{"compound": "CoGaAl2", "space_group": "Cmcm", "system": "-3% biaxial strain in the (010) plane", "method": "r2SCAN meta-GGA", "mean density of states in a window of roughly ±0.2 eV centred on EF [states/eV per atom]": 0.306, "energy relative to the unstrained structure [meV per atom]": 16.37, "mean in-plane normal stress in the tension-positive convention [GPa]": -6.736}
{"compound": "CdH₂F₄", "space_group": "Fddd, orthorhombic", "method": "PET-MAD-S 1.6 (machine-learned potential)", "polycrystalline shear modulus in the Voigt-Reuss-Hill approximation [GPa]": 19.20, "Hill Young's modulus EH [GPa]": 52.86, "Poisson's ratio (Voigt–Reuss–Hill average)": 0.376, "polycrystalline P-wave velocity [km/s]": 4.685, "transverse acoustic velocity vT in polycrystalline form [km/s]": 2.087, "Debye temperature ΘD from the average sound velocity [K]": 322.8}
{"compound": "IrPtCu₃Al₅", "space_group": "P4mm, tetragonal", "method": "BEEF-vdW", "ΔHf [eV per atom]": -0.46}
{"compound": "Nb2Re7", "space_group": "P-3m1", "method": "DFT (PBEsol)", "mean density of states in a window of roughly ±0.2 eV centred on EF [states/eV per atom]": 0.842}
{"compound": "Ta₃Pb₃C₄Ge₂", "space_group": "Pmm2, orthorhombic", "method": "DFT (PBEsol)", "mean atomic volume [A^3/atom]": 19.5}
{"compound": "Ca2RuAuO6", "space_group": "R3", "method": "MACE-MPA-0 (machine-learned potential)", "ΔHf [eV per atom]": -1.64}
{"compound": "SnMn₂SeS₂", "space_group": "C2/m, monoclinic", "method": "DFT (PBEsol)", "remark": "not the ground state", "⟨dNN⟩ (Mn site, 4-fold coordination) [Å]": 2.322}
{"compound": "NbAgCu₄", "space_group": "F4̄3m, cubic", "method": "DFT-LDA", "Poisson's ratio (Voigt–Reuss–Hill average)": 0.306, "polycrystalline P-wave velocity [km/s]": 5.781, "transverse acoustic velocity vT in polycrystalline form [km/s]": 3.058, "Debye temperature ΘD from the average sound velocity [K]": 436.5}
{"compound": "Hf₆Sb₂As", "space_group": "P6̄2m, hexagonal", "method": "DFT (PBEsol)", "lowest optical phonon frequency at Γ (imaginary shown as negative) [cm-1]": -32.44}
{"compound": "Ta₆PdGa", "space_group": "Pm3̄, cubic", "method": "DFT (PBEsol)", "mean atomic volume [A^3/atom]": 16.9}
{"compound": "Cu₄Zn₅", "space_group": "I4/mmm, tetragonal", "method": "PET-OMat-S (machine-learned potential)", "remark": "doubtful: it relaxed to a cell whose proportions differ from the given one's by over 8%", "ΔHf [eV per atom]": -0.07}
{"compound": "Cs₂ZnClI₃", "space_group": "Immm, orthorhombic", "method": "DFT (PBEsol)", "ΔHf [eV per atom]": -1.35}